{"formula": "CrMoSe6", "sg": "Pm, monoclinic", "case": "under 4.5 GPa", "xc": "rVV10", "longest distance from Cr to its first shell of neighbours [Å]": 2.303, "change in volume [%]": -16.31}
{"formula": "CrTi2TaC4", "sg": "Cmmm", "case": "-1% uniaxial strain along [001]", "xc": "PBE", "longest distance from Cr to its first shell of neighbours [Å]": 2.131, "mean transverse strain [%]": 0.210}
{"formula": "ordered CrSe0.5Te0.5", "sg": "Amm2, orthorhombic", "case": "(100) in-plane biaxial strain of -2.25%", "xc": "PBEsol", "longest distance from Cr to its first shell of neighbours [Å]": 2.795, "strain normal to the (100) plane [%]": 2.742}
{"formula": "PtCrS4", "sg": "P2/m, monoclinic", "case": "(100) in-plane biaxial strain of +3%", "xc": "rVV10", "longest distance from Cr to its first shell of neighbours [Å]": 2.431, "strain normal to the (100) plane [%]": -2.973}
{"formula": "chromium diantimonide", "sg": "Pnn2, orthorhombic", "xc": "PBEsol", "longest distance from Cr to its first shell of neighbours [Å]": 2.690}
{"formula": "CrV3O8", "sg": "Cmmm, orthorhombic", "case": "(001) in-plane biaxial strain of +1%", "xc": "PBEsol", "longest distance from Cr to its first shell of neighbours [Å]": 1.934, "strain normal to the (001) plane [%]": -0.781}
{"formula": "Cr2FeKO8", "sg": "C2/m, monoclinic", "case": "(001) in-plane biaxial strain of -1%", "xc": "PBE", "longest distance from Cr to its first shell of neighbours [Å]": 1.680, "strain normal to the (001) plane [%]": 0.861}
{"formula": "AlFeCrSb", "sg": "P2_1, monoclinic", "case": "uniaxial strain ε = +2% along [001]", "xc": "PBE", "longest distance from Cr to its first shell of neighbours [Å]": 3.191, "mean transverse strain [%]": -0.542}
{"formula": "CrInNa2O4", "sg": "C2/m, monoclinic", "case": "(001) in-plane biaxial strain of +0.75%", "xc": "PBE", "longest distance from Cr to its first shell of neighbours [Å]": 2.080, "strain normal to the (001) plane [%]": -0.401}
{"formula": "NbCrS4", "sg": "Cmmm, orthorhombic", "case": "(001) in-plane biaxial strain of -1.5%", "xc": "PBEsol", "longest distance from Cr to its first shell of neighbours [Å]": 2.315, "strain normal to the (001) plane [%]": 1.340}
{"formula": "ordered Zr0.5Ti0.5CrFe", "sg": "Amm2, orthorhombic", "case": "(010) in-plane biaxial strain of -1%", "xc": "PBE", "longest distance from Cr to its first shell of neighbours [Å]": 2.507, "strain normal to the (010) plane [%]": 0.976}
{"formula": "dichromium pentafluoride", "sg": "C2/c, monoclinic", "case": "uniaxial strain ε = -0.75% along [010]", "xc": "PBE", "longest distance from Cr to its first shell of neighbours [Å]": 1.988, "mean transverse strain [%]": 0.011}
{"formula": "Fe2Cr", "sg": "Fmmm, orthorhombic", "xc": "PBEsol", "longest distance from Cr to its first shell of neighbours [Å]": 2.425}
{"formula": "chromium(VI) oxide", "sg": "Ama2, orthorhombic", "case": "(010) in-plane biaxial strain of +0.8%", "xc": "PBE+D3(BJ)", "longest distance from Cr to its first shell of neighbours [Å]": 1.758, "strain normal to the (010) plane [%]": -0.831}
{"formula": "chromium diiodide", "sg": "P2_1, monoclinic", "case": "uniaxial strain ε = -2% along [100]", "xc": "PBE+D3(BJ)", "longest distance from Cr to its first shell of neighbours [Å]": 2.729, "mean transverse strain [%]": 0.550}
{"formula": "KCr3O8", "sg": "C2/m", "case": "-1% uniaxial strain along [001]", "xc": "PBEsol", "longest distance from Cr to its first shell of neighbours [Å]": 1.919, "mean transverse strain [%]": 0.199}